Formula, Symmetry, System, Theory, Plasma frequency ωp of the free electrons [eV]
hexagonal Ba5Ga5Sn, P-6m2, -, "r²SCAN, from the optical spectrum", 2.44
rhombohedral NSr2, R-3m, -, "r²SCAN, from the optical spectrum", 2.62
orthorhombic As2K5Pd2, Cmcm, "wavelength: 633, thickness: 10", "r²SCAN+rVV10, from the optical spectrum", 1.56
rhombohedral Ir3Te8, R-3, -, "r²SCAN+rVV10, from the optical spectrum", 2.44
LuIr2B2, I4/mmm, "wavelength: 633, thickness: 10", "PBEsol, from the optical spectrum", 5.51
SrCu2In, R-3m, -, "r²SCAN, from the optical spectrum", 5.71
cubic GeLiMg2, Fm-3m, -, "r²SCAN, from the optical spectrum", 6.65
orthorhombic B2Lu3N3, Cmmm, -, "r²SCAN, from the optical spectrum", 3.64